Simulation summary

hydroxylated (010) face of beta-Ga2O3 bearing 5.8 terminal and 5.8 bridging OH groups per square nanometer, surface O atom (bonded to H and Ga, and to Ga of the adsorbate; 0.3 Å below the adsorbate-free surface's top heavy atom) beside the adsorbed product of the step O-GaMe2* + O3 → O-GaMe(OOOMe)* (earlier: GaMe3 binds at O-H and loses Me as CH4), adsorbate coverage of 0.73 per nm² by r²SCAN+rVV10 (remark: the product may have lower forms) -> oxygen–hydrogen bond length 0.97 Å, oxygen–gallium bond length 1.96 Å, surface–adsorbate O–Ga bond length 1.93 Å
α-cristobalite SiO2(101) with 4.9 single silanols per nm², surface O atom (bonded to H and Si, and to Al of the adsorbate; 0.1 Å below the adsorbate-free surface's top heavy atom) beside the adsorbed product of the step O-AlMe2* + N2O → O-AlMe(OMe)* + N2 (earlier: AlMe3 monomer binds at O-H and loses Me as CH4), coverage 0.61 per nm² by r²SCAN+rVV10 (remark: the product may have lower forms) -> oxygen–hydrogen bond length 0.97 Å, oxygen–silicon bond length 1.69 Å, surface–adsorbate O–Al bond length 1.98 Å
bare wurtzite ZnO(10-10), surface O atom (bonded to H and 3 Zn; level with the adsorbate-free surface's top heavy atom) beside reacted HBr (split into Br (on Zn) and H (on O)), coverage 0.75 per nm² by r²SCAN+rVV10 (remark: other products may be lower) -> oxygen–hydrogen bond length 0.97 Å, shortest O–Zn bond length 2.01 Å, maximum O–Zn bond length 2.08 Å
hydroxylated monoclinic ZrO2(-111), with 4.5 bridging OH per nm², surface O atom (bonded to H and Zr, and to In of the adsorbate; 0.4 Å above the adsorbate-free surface's top heavy atom) beside intact adsorbed InMe3, coverage 0.75 per nm² by r²SCAN+rVV10 (remark: a bond of the surface opens) -> oxygen–hydrogen bond length 0.96 Å, oxygen–zirconium bond length 2.12 Å, surface–adsorbate O–In bond length 2.23 Å